{"compound": "B3PAs2", "space_group": "Imm2", "system": "+2.4% biaxial strain in the (100) plane, other dimensions held", "method": "r2SCAN", "energy relative to the unstrained cell [meV/atom]": 18.03, "mean in-plane stress, positive in tension [GPa]": 8.872}
{"compound": "CoNiF4", "space_group": "No. 14", "system": "[010] axis strained by -2.25%, remaining dimensions unchanged", "method": "PBEsol", "net magnetic moment [μB per atom]": 0.00}